DFT results

- W (tungsten) (space group Im-3m), Br–vacancy complex, Br coordinated by 14 W, vacancy formation energy included, Br from HBr releasing H2: r2SCAN+rVV10 on rescaled r2SCAN geometries (remark: not checked against measurements) solution energy (without zero-point energy) 5.30 eV, solution energy (with zero-point energy from r2SCAN) 5.28 eV
- Ti2N (space group P42/mnm), interstitial Ru: PBEsol on r2SCAN geometries (remark: not checked against measurements; a lower, disordered structure isn't counted) solution energy (against bulk Ru) 4.57 eV
- a-Si4O5N2, one triplet O2 molecule, deepest energy well in a single cell, centered 2.69 Å from the closest atom of the undisturbed matrix, with a closest O–O contact of 2.77 Å: PBE0-D3(BJ) on r2SCAN+rVV10 geometries (remark: not checked against measurements; a learned potential made the glass; the search can miss sites where the gas takes an electron or reacts) solution energy (from the free gas, negative if bound) -0.08 eV
- additional copper atom in the amorphous Sc2O3 matrix, charge -1, Fermi level at the gap centre, ⟨lowest-energy site⟩ averaged over the simulation cells: HSE06 on r2SCAN geometries (remark: not checked against measurements; a learned potential made the glass) solution energy (against a free Cu atom) 0.61 eV
- HfN (hafnium mononitride) (space group Fm-3m), point defect Pt_N, chemical-potential range limited by precipitation of the pure elements or by vacancies forming spontaneously, without other compounds as competing phases: optB86b-vdW on r2SCAN geometries (remark: not checked against measurements) solution energy (Hf-rich, Pt from bulk Pt) 2.78 eV, solution energy (N-rich, Pt from bulk Pt) 4.44 eV
- RuSi (space group Pm-3m), Cl trapped at a vacancy of Si, Cl next to 8 Ru and 6 Si, including the vacancy's formation, Cl taken from HCl with release of H2, removed Si referred to the pure element: PBEsol on rescaled r2SCAN geometries (remark: not checked against measurements) solution energy (without zero-point energy) 4.83 eV, solution energy (with zero-point energy from r2SCAN) 4.82 eV
- additional cobalt atom in the amorphous HfSiO4 matrix, charge state 0, averaged over the lowest-energy site in each cell: HSE06 on r2SCAN geometries (remark: not checked against measurements; a learned potential made the glass; the glass settled further in some cells) solution energy (against a free Co atom) -1.32 eV
- an extra Si atom in amorphous W2N, relaxed from the largest voids, mean over sites: RPBE on r2SCAN geometries (remark: not checked against measurements; a learned potential made the glass; the glass settled further at some sites) solution energy (against bulk Si) 0.36 eV
- an extra Tl atom in amorphous SiO2, charge +1, Fermi level at mid-gap, mean over cells' lowest sites: HSE06 on r2SCAN geometries (remark: not checked against measurements; a learned potential made the glass) solution energy (against a free Tl atom) -2.22 eV
- a-Nb2O5, one H2 molecule, site of lowest insertion energy in one supercell, nearest atom of the unperturbed glass 2.62 Å from its center, tightest contact H–O 2.45 Å: r2SCAN+rVV10 (remark: not checked against measurements; a learned potential made the glass) solution energy (from the free gas, negative if bound) -0.20 eV, zero-point correction to the solution energy 0.10 eV
- Ta (space group Im-3m), Mo on Ta's site: PBEsol on r2SCAN geometries (remark: not checked against measurements) solution energy (against bulk Mo) -0.32 eV
- TiSi2 (titanium disilicide) (space group Fddd), V_Ti–O complex, O coordination: 2 Si, incl. E_f(V_Ti) vs. elemental Ti, O source: H2O, H2 released: r2SCAN (remark: not checked against measurements) solution energy (without zero-point energy) 4.00 eV, solution energy (with zero-point energy) 3.77 eV
- WN (space group Pm-3m), Mn on W's site: r2SCAN (remark: not checked against measurements) solution energy (against bulk Mn and bulk W) 0.92 eV
- one additional Zn atom in an amorphous SiO2 network carrying one OH group per six Si atoms, charge +2, Fermi level at the gap centre, ⟨lowest-energy site⟩ averaged over the simulation cells: HSE06 on r2SCAN geometries (remark: not checked against measurements; the glass is a bond-switching model) solution energy (against a free Zn atom) 0.21 eV
- H-free amorphous silicon oxycarbide with 9 at.% C (Si42C10O64 model), one triplet O2 molecule, deepest energy well in a single cell, centered 3.1 Å from the closest atom of the undisturbed matrix, with a closest O–O contact of 3.02 Å: rev-vdW-DF2 on r2SCAN+rVV10 geometries (remark: not checked against measurements; the glass is a bond-switching model; the search can miss sites where the gas takes an electron or reacts) solution energy (from the free gas, negative if bound) -0.24 eV
- a-Si:H supercell of composition H12Si108 (hydrogen atomic fraction 10%), one H2 molecule, deepest energy well in a single cell, centered 2.32 Å from the closest atom of the undisturbed matrix, with a closest H–H contact of 2.17 Å: rev-vdW-DF2 on r2SCAN+rVV10 geometries (remark: not checked against measurements; a learned potential made the glass) solution energy (from the free gas, negative if bound) -0.07 eV
- Nb2N (diniobium nitride) (space group P-31m), point defect Co_N, lowest of the nonequivalent sites, elemental-reference or zero-vacancy-energy bounds for the rich limits, equilibrium with other compounds disregarded: optB86b-vdW on r2SCAN geometries (remark: not checked against measurements) solution energy (Nb-rich, Co from bulk Co) 2.42 eV, solution energy (N-rich, Co from bulk Co) 5.57 eV
- RuAl (ruthenium aluminide) (space group Pm-3m), point defect Ti_Ru: RPBE on r2SCAN geometries (remark: not checked against measurements) solution energy (against bulk Ti and bulk Ru) 0.07 eV
- porous organosilicate glass (SiCOH) with two methyl groups to three Si (modelled as Si27C18O45H54), one triplet O2 molecule, at one cell's lowest site, centred 2.89 Å from the nearest atom of the undisturbed glass, closest contact O to H 2.77 Å: rev-vdW-DF2 on r2SCAN+rVV10 geometries (remark: not checked against measurements; the glass is a bond-switching model; the search can miss sites where the gas takes an electron or reacts) solution energy (from the free gas, negative if bound) -0.20 eV
- NiAl (nickel monoaluminide) (space group Pm-3m), point defect Fe_Al: optB86b-vdW on r2SCAN geometries (remark: not checked against measurements) solution energy (against bulk Fe and bulk Al) 1.49 eV
- amorphous Si40C44H60 (SiC:H, [H] = 42 at.%), one NH3 molecule, deepest energy well in a single cell, centered 2.8 Å from the closest atom of the undisturbed matrix, with a closest H–H contact of 2.36 Å: rev-vdW-DF2 on r2SCAN+rVV10 geometries (remark: not checked against measurements; the glass is a bond-switching model) solution energy (from the free gas, negative if bound) -0.50 eV
- ZrN (zirconium mononitride) (space group Fm-3m), V_N–F complex, N vacancy creation plus F insertion beside 6 Zr, chemical potentials set by F2 gas and pure nitrogen: RPBE on rescaled r2SCAN geometries (remark: not checked against measurements) solution energy (without zero-point energy) 0.05 eV, solution energy (with zero-point energy from r2SCAN) 0.07 eV
- additional copper atom in the amorphous MgSiO3 matrix, charge +1, Fermi level at the gap centre, ⟨lowest-energy site⟩ averaged over the simulation cells: HSE06 on r2SCAN geometries (remark: not checked against measurements; a learned potential made the glass; the glass settled further in some cells) solution energy (against a free Cu atom) -2.77 eV
- RhSi (space group Pnma), interstitial H, most stable site, H next to 3 Rh and 3 Si, H taken from H2 gas: r2SCAN (remark: not checked against measurements) solution energy (without zero-point energy) 0.68 eV, solution energy (with zero-point energy) 0.71 eV